Calculated properties

We ran r2SCAN+rVV10 on B3-type GaN with Yb at 16.7% cation-site occupancy (no applied stress, one SQS realization with cell contents Ga₄₀Yb₈N₄₈) (remark: not checked against measurements) and found that its energy relative to the wurtzite phase is 43.0 meV per formula unit.
We ran transition-state theory on r2SCAN+rVV10 on the reaction HfCl4 → HfCl3* + Cl* at a full inhibitor layer of diethyl disulfide (bound by Et2S2 → 2 C2H5S*; 2.5 per nm²) on bare Ru(0001) (1.57 nm² cell, gas at 10 Pa) (remark: not checked against measurements; the inhibitors move aside, over an unknown barrier; the product can fall back, so it assumes a further step that takes 1 s; the top may be a constrained point on the way into the layer; with estimated vibrations) and found that its log10 of the net rate per site in s⁻¹, ignoring competing reactions (150 °C) is -3.0, its log10 of the net rate per site in s⁻¹, ignoring competing reactions (250 °C) is -3.7 and its log10 of the net rate per site in s⁻¹, ignoring competing reactions (350 °C) is -5.1.
We ran HSE06 ΔSCF on r2SCAN+rVV10 geometries on a surface O atom (bonded to 2 Ti, and to Ti of the adsorbate; 0.9 Å below the adsorbate-free surface's top heavy atom) beside the adsorbed product of the step O-H* + TiCl4 → O-TiCl3* + HCl on hydroxylated anatase TiO2(001), with 4.7 terminal OH per nm² (coverage 0.78 per nm²) (remark: its lab check passed, but had no case like this; the real surface's full reconstruction is left out; the product may have lower forms) and found that its core-level O 1s binding energy (from the vacuum level of the adsorbate-free surface, calibrated to one measured line) is 535.77 eV and its core-level O 1s binding-energy shift (relative to the substrate's own line) is 0.01 eV.
We ran r2SCAN+rVV10 on the reaction O-H* + SiPh(OMe)3 → O-SiPh(OMe)2* + MeOH (first ligand exchange) on hydroxylated monoclinic HfO₂(1̄11) surface with terminal and bridging OH densities of 2.3 and 2.3 nm⁻², respectively (1.31 nm² surface cell) (remark: this method missed its lab check on barriers; a higher saddle may lie on the way; the saddle covers only a later part of the step) and found that its activation barrier (from the start of the path) is 0.68 eV, its transition-state energy (relative to the separated reactants) is -1.76 eV, its reverse barrier (from the adsorbed products) is 1.51 eV and its overall barrier (largest rise from any state to a later one, desorption included) is 1.21 eV.
We ran r2SCAN-D4//ωB97X-D3(BJ) on gaseous WBr5⁻ (triplet, anion of: tungsten pentabromide) (remark: the singlet is spin-contaminated, so the true gap is probably about twice this) and found that its electronic energy of the singlet relative to the triplet is 0.33 eV.
When gaseous SnH3(tBu)⁻ (doublet, anion of: (tert-butyl)trihydridotin) is calculated with ωB97X-D3(BJ) (remark: the ion is at best metastable), the largest H-Sn-H angle is 101 degrees.
When a free-standing 0.87 nm diameter [100] nanowire of cubic AlPt (P2₁3, cubic) (20 atoms per unit cell, composition Al₁₀Pt₁₀) is calculated with r2SCAN meta-GGA, the density of states at the Fermi level is 0.280 states/(eV atom).
When the etch step (*O)2SiF2 + CH2F2(g) → (*O)SiF3 + *OCH2F (CH2F2 breaking the Si-O back bond; once the site has reacted with 1 HF) on α-cristobalite SiO₂(101) slab terminated by 4.9 single Si–OH groups per nm² of surface (1.63 nm² surface cell) is calculated with HSE06-D3(BJ)//r2SCAN+rVV10 with a CCSD(T) cluster correction (remark: not checked against measurements), the adsorption energy before reaction (negative if bound) is -0.31 eV and the reaction energy (from the separated reactants to the product) is -0.07 eV.